First-principles data

gas-phase reaction [Sn(OH)4]2 → 2 Sn(OH)4 by CCSD(T)//PBE0-D3(BJ) (remark: not checked against measurements) -> dissociation enthalpy at 298 K 124.9 kJ/mol
the gas-phase reaction [Sc(SMe)3]2 → 2 Sc(SMe)3 by ωB97M-V//PBE0-D3(BJ) (remark: not checked against measurements) -> dissociation enthalpy at 298 K 267.7 kJ/mol, Gibbs energy of reaction at 298 K and 1 bar 193 kJ/mol, Gibbs energy of reaction at 500 K and 1 bar 145 kJ/mol, Gibbs energy of reaction at 700 K and 1 bar 98 kJ/mol
gas-phase reaction Hf2I8 → 2 HfI4 by optB88-vdW//PBE0-D3(BJ) (remark: not checked against measurements) -> dissociation enthalpy at 298 K 14.7 kJ/mol
gas-phase reaction [AlCl2(NH2)]2 → 2 AlCl2(NH2) by PBE0-D3(BJ) (remark: not checked against measurements) -> dissociation enthalpy at 298 K 285.3 kJ/mol, reaction entropy at 298 K and 1 bar 208 J/(mol K)